DFT results

r2SCAN+rVV10+SOC gives Hf$_{5}$BN$_{4}$ (space group I4/m, tetragonal) (P = 1.5 GPa) a calculated bandgap of 0.0 eV. optB88-vdW gives SrCu2SiS4 (space group I-42m) a calculated bandgap of 1.4 eV. As measured, SrCu2SiS4 (trigonal) has a band gap of 3.4 eV. HSE06 predicts that GaBa (space group R$\bar{3}$m, rhombohedral) (ε = +3% along [11$\bar{2}$0], all other strain components zero) has a calculated bandgap of 0.0 eV. HSE06 gives TaLaSr$_{2}$O$_{6}$ (space group C2/m, monoclinic) (lattice parameters set to Ba$_{2}$LaTaO$_{6}$ values) a calculated bandgap of 5.1 eV. HSE03+SOC gives Ga$_{4}$InAuY (space group P4/mmm, tetragonal) a calculated bandgap of 0.0 eV. HISS predicts that InGaNBi (space group Pmn2$_{1}$, orthorhombic) (lattice parameters set to InGaNSb values) has a calculated bandgap of 0.0 eV. PBEsol+D3(BJ) gives RbKCaH4 (space group I4mm) (+3.6% shear strain between [001] and [100]) a calculated bandgap of 3.1 eV. HISS predicts that Cs2MgGeTe4 (space group I-42m) has a calculated bandgap of 2.0 eV. PBE0 predicts that ordered Cd$_{0.5}$Zn$_{0.5}$Se$_{0.75}$Te$_{0.25}$ (space group C2, monoclinic) has a calculated bandgap of 2.3 eV. HSE12s gives ordered SrAuP$_{0.5}$Sb$_{0.5}$ (space group Amm2, orthorhombic) a calculated bandgap of 0.0 eV. GW (G0W0 from HSE06) predicts that ordered Mg$_{0.5}$Cd$_{0.5}$Se$_{0.25}$Te$_{0.75}$ (space group Fmm2, orthorhombic) has a calculated bandgap of 2.7 eV. HSE06 predicts that Ag$_{3}$AuTi$_{2}$ (space group P4mm, tetragonal) has a calculated bandgap of 0.0 eV.